DFT results

r²SCAN run on intermetallic HfPt4In (P21/m, No. 11), point defect Ir_{Pt} (next to 3 Hf, 1 In and 8 Pt), 1/16 substitution finished: substitution energy E_sub = 0.78 eV